davemaoite (calcium metasilicate) (space group #221), iridium substituting for silicon (IrSi), substituted fraction x = 1/7
functional: HSE06 hybrid DFT
remark: doubtful: it includes the strain energy of another functional's geometry
substitutional energy: 7.92 eV

PbBrI (010) surface (space group #62), slab thickness = 11.2 Å
functional: rMS-RPBEl
EA: 3.65 eV

Cd2Hg3S3Se2 (space group Imm2)
functional: HSE06 hybrid DFT
volume per atom: 27.1 A^3/atom

Ni2Mo, (001)-oriented film, approximately 11 Å thick
functional: DFT (PBEsol)
electron work function: 4.36 eV

In2Te, (100)-oriented film, ~9 Å thick, outermost In replaced by Au
functional: DFT (PBEsol)
D(E) averaged from about 0.2 eV below to about 0.2 eV above E_F: 0.548 states/eV per atom

GaZn3O4 (space group #121), neutral gallium-on-zinc antisite (GaZn) (site 1 of 2), 32-atom supercell, referenced to the pure elements
functional: DFT (PBEsol)
ΔE_f: 0.90 eV

Fe2AlSi (space group P4/mmm), (110) surface, 3.9 Å film
functional: MGGAC
calculated band gap E_g: 0.00 eV

Ag3Te2 (space group #113)
functional: PET-OMAD-S (machine-learned potential)
arithmetic mean of the Voigt and Reuss shear moduli: 13.53 GPa
Young's modulus (Voigt–Reuss–Hill average): 37.40 GPa
elastic tensor component C11: 68.52 GPa
elastic tensor component C12: 37.37 GPa
elastic tensor component C13: 47.75 GPa
elastic tensor component C33: 81.34 GPa

In3ZrHf2 (010) surface (space group #65), slab thickness = 13.1 Å
functional: HSE06 hybrid DFT
remark: doubtful: it includes the strain energy of another functional's geometry
surface energy: 1.42 J/m2

PdCaBN (100) surface (space group #129), slab thickness = 13.1 Å
functional: r2SCAN meta-GGA
mean distance to the closest neighbouring atom: 1.831 Å
z_max − z_min of the slab's atomic positions: 11.36 Å
minimum distance between any two atoms: 1.329 Å

RuVO3 (010) surface (space group #2), slab thickness = 16.9 Å
functional: DFT (PBEsol)
D(E) averaged from about 0.2 eV below to about 0.2 eV above E_F: 0.485 states/eV per atom
spin polarization P close to the Fermi level: 37.34 %
largest local spin magnetic moment μ_spin: 1.021 μ_B

Zn2HgCdMg4Se8 (space group #6)
functional: HSE06 hybrid DFT
E_form: -1.04 eV per atom

ZrTa3Al2C2 (space group P3m1), (11-20) surface, 4.7 Å film
functional: DFT (PBEsol)
electron work function: 3.77 eV

SnMnAg2S4 (space group #82), antimony substituting for tin (SbSn), substituted fraction x = 1/4
functional: HSE12s
calculated largest spacing between adjacent energy levels near the Fermi level: 0.599 eV
calculated HOMO-LUMO energy gap ΔE_HL: 0.374 eV
total magnetization of the cell: 1 μ_B
largest local spin magnetic moment μ_spin: 4.506 μ_B
lab value: undoped SnMnAg2S4 (monoclinic): band gap 2.0 eV

MgVO3 (space group Cmcm), (010) surface, 5.1 Å film
functional: HSE06 hybrid DFT
largest local spin magnetic moment μ_spin: 0.761 μ_B

La4Ca2As3N2 (space group #139), neutral lanthanum-on-calcium antisite (LaCa), cell size N_atoms = 33
functional: r2SCAN meta-GGA
D(E) averaged from about 0.4 eV below to about 0.4 eV above E_F: 0.251 states/eV per atom

Al6NbTi (010) surface (space group #12), slab thickness = 7.6 Å
functional: DFT (PBEsol)
surface energy: 2.09 J/m2

AlGaSrS4 (space group #125)
functional: rev-vdW-DF2
volume per atom: 23.7 A^3/atom

Cr2TiZr2N5 (space group R3m), neutral Cr vacancy (site 1 of 2), 40-atom cell, from the pure elements
functional: MACE-MPA-0 (machine-learned potential)
remark: not the ground state
ΔE_f: 0.70 eV

Ni2NpGe2 (100) surface (space group #139), slab thickness = 4.0 Å
functional: HSE06 hybrid DFT
remark: not the ground state; doubtful: it includes the strain energy of another functional's geometry
surface energy: 1.25 J/m2

MoTa6, (10-11)-oriented film, ~8 Å slab cut parallel to {653} of the cubic parent structure, with Nb occupying the outermost Ta sites
functional: DFT (PBEsol)
mean distance to the closest neighbouring atom: 2.691 Å
thickness d from the bottommost to the topmost atom: 7.336 Å
separation between a replacement atom and the closest atom in the rest of the thin film: 2.644 Å

CrKSeTe (11-20) surface (space group #160), slab thickness = 5.9 Å
functional: r2SCAN+rVV10
largest local spin magnetic moment μ_spin: 3.368 μ_B

W3Ag2 (space group C2/m)
functional: r2SCAN meta-GGA
remark: doubtful: it includes the strain energy of another functional's geometry
E_form: 0.69 eV per atom

TaTi2SiGe5 (space group #5)
functional: r2SCAN meta-GGA
mass per unit volume: 7.934 g cm⁻³
mean distance to the closest neighbouring atom: 2.637 Å
unit-cell edge length a: 4.897 Å
lattice constant b: 8.460 Å
length of lattice vector c: 6.749 Å
cell angle beta (conventional cell): 90.04 deg